Calculated properties

Crystal	Case	Method	Remark	Result
aqueous cleavage of the Si-O bond of SiF2-O in the ring SiF2O(SiH2O)4 (a cluster model of SiO2) by water (helped by H3PO4)	3 further explicit waters, etchant at 1 mol/L, associative path	ωB97M-V/SMD//B3LYP-D4	this method missed its lab check	electronic energy ΔE of the prereaction complex referenced to the free reactants -43.1 kJ/mol; ΔEel(separated reactants → TS1, Si–O formation + H transfer) -15.1 kJ/mol; Eel(INT1, adduct) − Eel(separated reactants) -28.4 kJ/mol; relative electronic energy of TS2 (H transfer, separated reactants as zero) -17.9 kJ/mol; ΔE_elec of INT2 (adduct) vs. separated reactants -21.2 kJ/mol; electronic energy of the silicon–oxygen bond cleavage transition state (TS3) referenced to the infinitely separated reactants -14.9 kJ/mol
HF-induced Ge-Ge bond breaking in Ge(OH)3-GeH3 (a germanium cluster model) in water	3 further explicit waters, etchant at 1 mol/L, associative path	ωB97M-V/SMD//B3LYP-D4	this method missed its lab check	electronic energy ΔE of the prereaction complex referenced to the free reactants -33.8 kJ/mol; ΔEel(separated reactants → TS1, Ge–F formation + H transfer) -15.0 kJ/mol; Eel(INT1, adduct) − Eel(separated reactants) -20.4 kJ/mol; electronic energy change from the separated reactants to the second transition state, in which the Ge–Ge bond is cleaved 98.4 kJ/mol; ΔEel(separated reactants → IM2, bond broken and new group on the central atom) 93.5 kJ/mol; ΔEel of the H-transfer transition state TS3 vs. separated reactants 96.0 kJ/mol
aqueous cleavage of the Al-O bond of [C2H8AlO8]⁺ (SMILES O=C1[O][Al+:1](<-[OH2])(<-[OH2])(<-[OH2])(<-[OH2:2])[O]C1=O, between its mapped atoms) by water	3 further explicit waters, in pure water, water exchange	ωB97M-V/SMD//B3LYP-D4	this method missed its lab check	electronic energy ΔE of the prereaction complex referenced to the free reactants -78.6 kJ/mol; relative electronic energy of the Al–O cleavage transition state (separated reactants as zero) -27.1 kJ/mol; electronic energy of the product complex relative to the isolated reactants -77.9 kJ/mol
the aqueous cleavage of the Si-O bond of Si(NH2)(OH)2-OSiH3 (a cluster model of silicon oxynitride) by HF with H3O⁺	3 further explicit waters, etchant at 1 mol/L, its parts already together, associative path	ωB97M-V/SMD//B3LYP-D4	this method missed its lab check	electronic energy ΔE of the prereaction complex referenced to the free reactants -89.6 kJ/mol; Eel(TS1, Si-F formation) − Eel(separated reactants) -79.9 kJ/mol; ΔE_elec of the intermediate (adduct) vs. separated reactants -138.4 kJ/mol; electronic energy ΔEel of the second TS (H transfer with rupture of the Si–O bond) referenced to the infinitely separated reactants -80.9 kJ/mol; electronic energy of the product complex relative to the isolated reactants -123.2 kJ/mol
cleavage of the Sn–O bond by HF in water for the Sn(OH)3-OSn(OH)3 cluster model of SnO2	4 further explicit waters, etchant at 1 mol/L, a path on which the metal first binds the new group	ωB97M-V/SMD//B3LYP-D4	this method missed its lab check; includes the metal's uptake of water; the metal may hold too few waters; forms with a further bridge, which can be much lower, were left out	electronic energy ΔE of the prereaction complex referenced to the free reactants -187.7 kJ/mol; ΔEel(separated reactants → TS1, Sn–F formation + H transfer) -147.1 kJ/mol; electronic energy of the uncleaved intermediate with a new non-water group attached to the metal, relative to the sum of the isolated reactant energies -218.1 kJ/mol; ΔE_elec of the Sn–O bond-breaking transition state TS2 vs. separated reactants -167.5 kJ/mol; electronic energy of the product complex relative to the isolated reactants -171.3 kJ/mol
aqueous cleavage of the Si-C bond of Si(OH)3-CH2Cl (a cluster model of a low-k film, as made or after a plasma) by OH⁻	3 further explicit waters, etchant at 1 mol/L, associative path	ωB97M-V/SMD//B3LYP-D4	this method missed its lab check	electronic energy ΔE of the prereaction complex referenced to the free reactants -86.7 kJ/mol; ΔEel(separated reactants → TS1, Si–O formation + H transfer) -35.9 kJ/mol; ΔE_elec of the intermediate (adduct) vs. separated reactants -72.0 kJ/mol; electronic energy ΔEel of the second TS (H transfer with rupture of the Si–C bond) referenced to the infinitely separated reactants 4.3 kJ/mol; electronic energy of the product complex relative to the isolated reactants -173.0 kJ/mol
the aqueous cleavage of the In-N bond of [In(OH)3-NH2]⁻ (a cluster model of InN in an alkali) by HCl	3 further explicit waters, etchant at 1 mol/L, its parts already together, a path on which the metal first binds the new group	ωB97M-V/SMD//B3LYP-D4	this method missed its lab check; includes the metal's uptake of water; the metal may hold too few waters	electronic energy ΔE of the prereaction complex referenced to the free reactants -196.0 kJ/mol; Eel(TS1, In-Cl formation) − Eel(separated reactants) -177.1 kJ/mol; electronic energy of the uncleaved intermediate with a new non-water group attached to the metal, relative to the sum of the isolated reactant energies -209.4 kJ/mol; ΔE_elec of the In–N bond-breaking transition state TS2 vs. separated reactants -167.8 kJ/mol; electronic energy of the product complex relative to the isolated reactants -183.0 kJ/mol
the aqueous cleavage of the Sn-O bond of Sn(OH)3-OSn(OH)3 (a cluster model of SnO2) by acetic acid	3 further explicit waters, etchant at 1 mol/L, a path on which the metal first binds the new group	ωB97M-V/SMD//B3LYP-D4	this method missed its lab check; includes the metal's uptake of water; the metal may hold too few waters; forms with a further bridge, which can be much lower, were left out	electronic energy ΔE of the prereaction complex referenced to the free reactants -129.8 kJ/mol; Eel(TS1, Sn-O formation) − Eel(separated reactants) -111.8 kJ/mol; electronic energy of the uncleaved intermediate with a new non-water group attached to the metal, relative to the sum of the isolated reactant energies -173.2 kJ/mol; electronic energy of the second transition state relative to the separated reactants (Sn-O forms and Sn-O breaks) -124.0 kJ/mol; electronic energy of the product complex relative to the isolated reactants -150.6 kJ/mol
Ge–Ge bond scission by HF2⁻ in water for the germanium model cluster Ge(GeH3)(OH)2–GeH3	3 further explicit waters, etchant at 1 mol/L, associative path	ωB97M-V/SMD//B3LYP-D4	this method missed its lab check	electronic energy ΔE of the prereaction complex referenced to the free reactants -42.2 kJ/mol; Eel(TS1, Ge-F formation) − Eel(separated reactants) -16.3 kJ/mol; ΔE_elec of the intermediate (adduct) vs. separated reactants -26.1 kJ/mol; electronic energy of the second transition state relative to the separated reactants (Ge-Ge breaks and H transfer) 70.4 kJ/mol; electronic energy of the product complex relative to the isolated reactants -59.4 kJ/mol
aqueous reaction of water with the SiGe model cluster Ge(GeH3)(SiH3)(OH)-SiH3 that breaks the Ge–Si bond	3 further explicit waters, in pure water, direct path with no adduct	ωB97M-V/SMD//B3LYP-D4	this method missed its lab check	electronic energy ΔE of the prereaction complex referenced to the free reactants -33.8 kJ/mol; electronic energy of the transition state relative to the separated reactants (Ge-O forms, Ge-Si breaks and H transfer) 122.7 kJ/mol; electronic energy of the product complex relative to the isolated reactants -37.8 kJ/mol